compound, space group, case, functional, remark, result
tetragonal Pt2Ni3, "I4/mmm, no. 139", -, r²SCAN, -, magnetic moment 0.61 μB per atom
orthorhombic Ag12Sn3Sb, "Fmm2, no. 42", -, GAM, doubtful: it includes the strain energy of another functional's geometry, ΔE_mix vs. Pmmn Ag3Sn and Pmmn Ag3Sb -0.837 meV per atom
monoclinic BaPtP2, "P2/m, no. 10", "neutral Vac_Ba, 32-atom cell, μ_i = μ_i(pure element)", HSE06, doubtful: it includes the strain energy of another functional's geometry, formation energy E_f 3.45 eV
tetragonal Y5SnS4, "I4/m, no. 87", "(100) surface, film 13.3 angstroms in thickness", r²SCAN, -, surface energy σ 0.85 J m-2
tetragonal GaAl2P2Sb, "I-4m2, no. 119", -, GGA-PBEsol, -, "C33 110.5 GPa; C44 48.22 GPa; Poisson's ratio (Hill) 0.269; estimated Vickers hardness (empirical correlation) 5.950 GPa; polycrystalline longitudinal sound velocity 5.807 km/s; speed of sound (shear waves, polycrystal) 3.263 km/s"
cubic ordered Hf0.5Ti0.5Al2, "F-43m, no. 216", "Pb_Al, site fraction 1/32", SCAN+rVV10, -, D(E) averaged from about 0.4 eV below to about 0.4 eV above E_F 0.427 states/eV per atom
Sc7Te, Cmcm, "I substituting for Te, 1 in 4", HISS, -, D(E) averaged from about 0.4 eV below to about 0.4 eV above E_F 0.772 states/eV per atom
tetragonal ordered W1.5Mo0.5Cr, "P4/mmm, no. 123", "(101) surface, film 11.6 angstroms in thickness", vdW-DF2, -, vacuum work function 4.52 eV
rhombohedral NaFe2BiO6, "R3, no. 146", -, LDA, "doubtful: the moment doesn't fit the electron count, so bands are partly filled on this k-mesh", calculated electronic gap between occupied and empty levels 0.000 eV
tetragonal Y2CoZn, "P4/mmm, no. 123", -, MACE-MPA-0 (machine-learned potential), -, formation energy -0.26 eV/atom
rhombohedral Ba2Au3, "R-3m, no. 166", "(10-11) surface, film 12.2 angstroms in thickness", r²SCAN, -, surface energy σ 0.67 J m-2
In2GaAl3As6, P3m1, "neutral As vacancy (site 2 of 6), 36-atom cell", mBEEF, doubtful, total spin magnetic moment of the cell 0.333 Bohr magnetons; maximum local spin moment 0.040 Bohr magnetons
hexagonal Pt2Ni12Ge7, "P-6, no. 174", "Si_Ge (site 1 of 3), site fraction 1/14", GGA-PBEsol, -, substitutional energy -0.68 eV
WReS3Se, Cm, "sheet, 2 layers", r²SCAN+D3(BJ), -, cleavage energy E_cl 0.49 J m-2
monoclinic Ba3Cu2Si4, "C2/m, no. 12", "(110) surface, film 7.7 angstroms in thickness", LDA, -, surface energy σ 1.01 J m-2
monoclinic InAlTe2S, "Cm, no. 8", -, rVV10, -, V/N 30.1 A^3/atom
monoclinic ScGeTe3, "P2_1/m, no. 11", -, TM, -, calculated E_gap 0.00 eV
tetragonal Sc5As4S, "I4/m, no. 87", "Sn_As, site fraction 1/16", PET-OMat-S (machine-learned potential), -, substitutional energy 2.19 eV
monoclinic Ag2In2Se3Te, "C2, no. 5", "As_Te, site fraction 1/4", HSE06, -, calculated widest DOS gap near the Fermi level E_F 0.720 eV; calculated electronic gap between occupied and empty levels 0.000 eV
monoclinic RhTeBr, "P2_1/m, no. 11", "isolated sheet, thickness of 2 layers", rVV10, -, E_vac − E_CBM 5.60 eV
tetragonal CaNiCuSi2, "I-4m2, no. 119", "neutral N_i, 25-site supercell", HSE06, -, D(E) averaged from about 0.4 eV below to about 0.4 eV above E_F 0.302 states/eV per atom
monoclinic Rb2P2MnS6, "P2_1/c, no. 14", "(010) surface, film 6.1 angstroms in thickness", HSE06, -, mean nearest-neighbor separation 2.308 Å; geometric slab thickness excluding atomic radii 4.137 Å; closest atom–atom distance 2.013 Å
RaPdO3, P63mc, "neutral Ra vacancy, 30-atom cell, from the pure elements", r²SCAN, -, formation energy E_f 9.04 eV
rhombohedral Cd3PbTa4O14, "R-3m, no. 166", -, MACE-MPA-0+D3(BJ) (machine-learned potential), -, Hill-averaged shear modulus G_H 85.25 GPa; isotropic Young's modulus in the Voigt–Reuss–Hill (VRH) scheme 218.2 GPa; largest normal-mode wavenumber at the simulation cell's Brillouin-zone center 896.3 cm⁻¹; ΔE_mix vs. Fd-3m Pb2Ta2O7 and Fd-3m Cd2Ta2O7 -12.59 meV per atom; Poisson's ratio (Hill) 0.280; polycrystalline longitudinal sound velocity 5.742 km/s
TiTa2Ru4Al, -, "(110) surface slab, thickness ~9 Å, Ga replacing the outermost Al atoms", HSE06, -, vacuum work function 4.62 eV
CaYO4, Cm, "(010) surface, 7.5 Å film", HSE06, -, E_vac − E_CBM 5.41 eV
BaIrGaO6, P312, "(11-20) surface, 5.2 Å film", HSE06, -, E_vac − E_VBM 6.84 eV
tetragonal MgBeSnPbP4, "I-4, no. 82", -, r²SCAN+rVV10, -, calculated E_gap 0.87 eV
monoclinic Hf3WPd4Si4, "Pm, no. 6", -, GGA-PBEsol, -, average nearest-neighbor distance around W (CN = 15) 2.962 Å; average nearest-neighbor distance around Hf (CN = 15) 2.997 Å
tetragonal Ta5WPt2, "P-4m2, no. 115", -, EAM (force field), -, V/N 17.8 A^3/atom
monoclinic Hf2TiS2Se4, "C2/m, no. 12", "isolated sheet, 1 ML", rVV10, -, E_vac − E_CBM 5.47 eV
rhombohedral LaIrAs2, "R-3m, no. 166", "(11-20) surface, film 8.1 angstroms in thickness", GGA-PBEsol, -, surface energy σ 1.23 J m-2